Simulation summary

r2SCAN, averaged at 300 K predicts that monoclinic Sn$_3$O$_4$ (space group C2/m) has an average hole effective mass of 0.75 m_e.
r2SCAN meta-GGA predicts that hexagonal BaAuSi (space group P6$_3$/mmc) has a volume per atom of 27.2 Å³ per atom.
r2SCAN+rVV10, from the optical spectrum gives Ti2CBr2 (space group P-3m1) a Drude plasma frequency of 2.16 eV.
When InSe (phase not stated) is measured, the density is 5.55 g/cm³. r2SCAN meta-GGA predicts that tetragonal InSe (space group I-42d) has a crystallographic density D$_x$ of 5.20 g cm⁻³ and an atomisation energy per atom of 2.98 eV per atom.
r2SCAN meta-GGA predicts that scheelite-type SrWO$_4$ has a high-frequency relative permittivity of 3.34, a lowest zone-centre optical mode frequency of 75 cm⁻¹, a top of the phonon spectrum at Γ with the LO–TO correction applied of 933 cm⁻¹ and an average frequency of the IR-active modes of 166 cm⁻¹.
r2SCAN+rVV10 predicts that hexagonal RbNa$_2$Bi (space group P6$_3$/mmc) has a heat of formation of -0.39 eV per atom.
r2SCAN meta-GGA gives rhombohedral Ti$_2$ZnC (space group R-3m) a r2SCAN electron-phonon resistivity at room temperature in the lowest-resistivity direction of 29.57 uOhm cm, a ratio of the largest to the smallest principal resistivity calculated with r2SCAN of 2.03, a r2SCAN electron-phonon resistivity at 77 K in the Ziman approximation of 5.33 uOhm cm, a temperature coefficient of the phonon-limited resistivity at room temperature in r2SCAN of 0.391 % per K, a Drude mean free time of electrons at room temperature from the r2SCAN functional of 10.3 fs and a r2SCAN plasma frequency of 3.66 eV.
DFT (PBE) gives Zr$_2$InC MAX phase (wavelength: 633, thickness: 10) a lowest plasma energy E$_p$ over electric-field directions of 1.78 eV, a reflectivity R(λ = 633 nm) of 53 %, a localised surface plasmon Q factor (−ε$_1$/ε$_2$) for 633 nm light of 0.00, a CIELAB lightness of 77, an a* value of -1 and a b* of 6.
PBEsol, at 300 K with vibrations gives rhombohedral LaThP$_2$ (space group R-3m) an atomic volume at room temperature with phonon contributions (PBEsol) of 25.64 Å³ per atom.
r2SCAN+rVV10 predicts that tetragonal KMnSb (space group P4/nmm) has a heat of formation of -0.54 eV per atom.
r2SCAN meta-GGA predicts that hexagonal Ca$_3$Au$_3$SnAs$_2$ (space group P-62m) has a magnetization M of 0.00 Bohr magnetons per atom.
r2SCAN+rVV10 predicts that rhombohedral Bi$_2$TeCl (space group R-3m) has a magnetization M of 0.00 Bohr magnetons per atom.